[DFT-r2SCAN] Sc6Ru5Ir (Immm): elastic constant (C44) = 50.6 GPa, elastic constant (C55) = 90.2 GPa, elastic constant (C66) = 50.9 GPa